gas-phase dissociative electron attachment e⁻ + SeMe(SH) → SeMe + SH⁻; B2GP-PLYP-D3(BJ)//ωB97X-D3(BJ) (remark: not checked against measurements); thermodynamic threshold (T = 0 K) 0.16 eV